First-principles data

Molybdenum at the chromium position in alpha-Cr₂Ti (1 in 16) was studied in vdW-DF-cx (remark: doubtful: it includes the strain energy of another functional's geometry), where its substitutional energy equals 0.38 eV.
A neutral Se interstitial in TaW3SSe7 (Pm) (24-atom cell, from the pure elements) was studied in r2SCAN+rVV10 (remark: doubtful: the cells may differ in a second way, such as a distortion that only some of them made, so their differences needn't come from the stated change), where its energy of formation equals 2.91 eV.
Within MS0, the (100) surface of Rh₂LaB₂N (No. 139) (9.7 Å film) is found to have a density of states within about 0.2 eV of the Fermi energy of 0.258 states/eV per atom.
BiInMg₂ (No. 123) was studied in MS0, where its density of states within about 0.4 eV of the Fermi energy equals 0.383 states/eV per atom.
Within BEEF-vdW, Sn substituting for In (site 1 of 3) in PdIn6 (P4/mmm) (1 in 24) is found to have a density of states within about 0.4 eV of the Fermi energy of 0.464 states/eV per atom.
Within PET-MAD-S 1.6 (machine-learned potential), ZnAgAu₂ (No. 166) is found to have a cell volume per atom of 16.9 A^3/atom.
Within LDA, neutral sulfur on the hafnium site (next to 4 S and 2 Se) in VHf₂S₃Se₃ (No. 1) (36-atom cell) is found to have a density of states within about 0.4 eV of the Fermi energy of 0.361 states/eV per atom, a spin polarization P close to the Fermi level of 63.91 %, a total magnetic moment per cell of 4.029 Bohr magnetons and a largest atomic spin magnetic moment of 1.123 Bohr magnetons.
Sulfur at the selenium position (next to 2 Ga and 2 In) in ordered In₁.₅Ga₁.₅Se₄ (No. 166) (1 in 16) was studied in HSE06, where its substitutional energy equals -0.04 eV.